First-principles data

Q: What does HSE06 ΔSCF on r2SCAN+rVV10 geometries give for an N atom (in N2O; bonded to N, and to C of the surface) of reacted N2O (turned into CH3N2O (with CH3 from the slab, on Si)) on CH₃-terminated α-cristobalite SiO₂(101) (4.9 Si-CH₃/nm²) (coverage 0.61 per nm²) (remark: its lab check passed, but had no case like this; other products may be lower; less sure, as electrons probably drifted into a level that the hole pulls down)?
A: The N 1s binding energy (referenced to the vacuum level of the adsorbate-free surface, calibrated to one measured line) is 405.87 eV.

Task: estimate the r2SCAN ΔSCF on r2SCAN+rVV10 geometries result for an N atom (in ClH7HfN3Si; bonded to 2 H, Si and Hf) of the adsorbed product of the step Hf-N-H* + SiH2Cl2 → Hf-N-SiH2Cl* + HCl (earlier: HfCl4 binds at N-H and loses Cl as HCl, then NH3 replaces the grafted group's Cl with NH2, releasing HCl (three times)) on β-Si₃N₄ (0001) with surface densities of 6.0 nm⁻² for NH₂ and 6.0 nm⁻² for NH (coverage 0.67 per nm²) (remark: its lab check passed, but had no case like this; the product may have lower forms).
Answer: N 1s binding energy (referenced to the vacuum level of the adsorbate-free surface, calibrated to one measured line) 401.99 eV, nitrogen 1s core-electron binding energy shift (ΔCEBE) from the same level in the substrate 1.57 eV, N 1s XPS shift due to initial-state effects, measured from the substrate's own peak 0.63 eV and ΔBE_final(N 1s) vs. substrate peak 0.94 eV